First-principles data

Compound; Space group; System; Method; Remark; Result
trigonal ordered In0.5Al0.5P0.5As0.5; P3m1, no. 156; -; GFN1-xTB (tight binding); -; mean atomic volume 23.8 Å³/atom
CuCo2Ni2; C2/m; -; HSEsol; doubtful: the cell isn't fully relaxed; net magnetic moment μ 1.10 μB per atom
triclinic TeSe3O; P1, no. 1; -; r2SCAN+D3(BJ)-ATM; -; mean atomic volume 26.1 Å³/atom
orthorhombic ordered K0.5Na0.5CaIBr2; Amm2, no. 38; -; PBEsol; -; calculated band gap 3.43 eV
trigonal RhIrBaO6; P312, no. 149; -1% [0001] uniaxial strain; HISS+SOC; -; mean atomic volume 14.6 Å³/atom
tetragonal Ga5RuY; P4/mmm, no. 123; -; PBEsol; -; mean atomic volume 17.7 Å³/atom
In3AlP3Sb; Cm; -; r²SCAN; -; mean atomic volume 26.4 Å³/atom
In2GaAlP3Bi; Cm; -; r²SCAN; -; lowest zone-center optical phonon frequency (negative if imaginary) 52.63 cm-1